DFT results

compound	space group	case	theory	remark	result
4H-SiC	P63mc	Mg on Si's site next to interstitial H, in its lowest form at each charge	HSE06 hybrid DFT	not checked against measurements	charge-state -1 relaxation volume, Fermi level pinned to the valence band edge 10.1 Å³; ΔV_rel (q = -1, E_F = E_C) 9.7 Å³; slope of defect formation energy vs. (001) biaxial tensile strain, charge state -1, Fermi level at VBM -258 meV/%; minimum ∂E_form/∂ε over orientations, uniaxial tension along [100] with lateral relaxation, charge state -1, Fermi level at E_v -111 meV/%; max. dE_f/dε over orientations (uniaxial stress ∥ [100], tensile ε > 0, q = -1, E_F = E_VBM) -97 meV/%
monoclinic HfO2	-	In–In complex (In_Hf–In_Hf), lowest-energy configuration for each charge state	HSE06 hybrid DFT	not checked against measurements	defect relaxation volume for q = 0 5.8 Å³; formation energy sensitivity to equibiaxial tensile strain in the (001) plane for the defect with charge 0, ∂E_form/∂ε -105 meV/%; dE_f/dε (uniaxial stress ∥ [100], tensile ε > 0, q = 0) -54 meV/%